Calculations on MgZn3(CO3)4 in R-3 with r²SCAN yield an average volume per atom of 9 Å^3/atom. Calculations on NaB3SeO7 in P2_1/c with r²SCAN yield an average volume per atom of 13 Å^3/atom. Calculations on Ca2Pd3AgSb4 in P-4m2 with r²SCAN yield an average volume per atom of 23 Å^3/atom. With r²SCAN, we obtain for EuMgGe in Pnma an average volume per atom of 24 Å^3/atom.